At the r2SCAN meta-GGA level, cubic SrZrF₆ (strontium hexafluorozirconate) (space group Fm-3m, #225) shows a volume of 21.8 Å³/atom.
According to r2SCAN+rVV10, BaCa2LaTe4 (space group P2/m) has an elastic constant (C11) of 74.0 GPa, an elastic constant (C12) of 23.0 GPa, an elastic constant (C13) of 31.6 GPa, an elastic constant (C22) of 73.0 GPa, an elastic constant (C23) of 33.0 GPa and an elastic constant (C33) of 64.4 GPa.
At the r2SCAN meta-GGA level, tetragonal La₂Zn₄GaSi₃ (space group P-4m2, #115) shows a nearest neighbours (Zn–Si) of 2.42 Å, a nearest neighbours (Zn–Ga) of 2.53 Å and a nearest neighbours (La–Zn) of 3.27 Å.
According to r2SCAN meta-GGA, rhombohedral BiScO₃ (bismuth scandate) (space group R3c, #161) has a bulk over shear modulus of 1.99, a longitudinal sound speed of 4.40 km/s, a transverse sound speed of 2.42 km/s, a mean sound speed of 2.70 km/s, a Debye temperature of 335 K and a minimum lattice thermal conductivity of 0.89 W/(m K).
At the r2SCAN meta-GGA level, tetragonal MgAg₂Zn₂ (space group P4/mbm, #127) shows a colour CIELAB (L*) of 90, a colour CIELAB (a*) of 0.00, a colour CIELAB (b*) of -2 and a colour CIELAB (C*) of 2.
At the r2SCAN+rVV10 level, monoclinic In₂GaBi (space group P2₁/m, #11) shows a width of hyperbolic range of 0.00 eV and a mean interband ε2 from 800 to 2500 nm of 86.
According to r2SCAN+rVV10, monoclinic Cu₂Ga₂Se₇Cl₈ (space group C2/c, #15) has a field gradient Vzz (Cu) of 1.54 ×10²¹ V/m², a field gradient's asymmetry (Cu) of 0.60, a quadrupole coupling size (Cu) of 8.18 MHz, a highest NQR line (Cu) of 4.33 MHz, a field gradient Vzz (Ga) of 4.44 ×10²¹ V/m² and a field gradient's asymmetry (Ga) of 0.91.
According to r2SCAN meta-GGA, the 121Sb Mössbauer spectrum of orthorhombic Au₂GeSb (space group Pmmn, #59) has an isomer shift against InSb (Sb) of -3.25 mm/s, a quadrupole coupling (Sb) of -1.46 mm/s, a field gradient Vzz (Sb) of 3.32 ×10²¹ V/m² and a field gradient's asymmetry (Sb) of 0.41.